An Y_{Al}-O_{N} pair in aluminum nitride (AlN) (charge 0, spin 1/2, about C1 symmetry, nucleus: Al with 4 N at 1.87 to 1.90 Å, 3.09 Å from the atom with the most spin) was studied in hybrid DFT (HSE06) (remark: this charge is never the stable one; the isotropic part lacks core polarization), where its isotropic ²⁷Al hyperfine coupling a equals 30.5 MHz and its axial ²⁷Al hyperfine coupling b (A∥ = a + 2b) equals 1.39 MHz.